DFT results

[PBEsol] cubic Cu (Fm-3m, cubic), foreign Mo atom on the (111) crystal face, unreconstructed (557) slab with close-packed, square-faceted steps and 12.4 Å terraces, Mo embedded in the outermost layer on step-foot Cu sites at 7.6 Å intervals along the step: Mo magnetic moment = 0.0 μB
[r2SCAN] tetragonal intermetallic CuAl2 (I4/mcm, tetragonal), Mo-for-Al substitution, θ-phase supercell with 96 lattice sites: Mo magnetic moment = 0.00 μB